Calculated properties

Compound  Space group  System  Theory  E_vac − EF [eV]
MnNbS5(101) slab  P2_1/m  terminated by S over S, S and S  r2SCAN+rVV10  5.02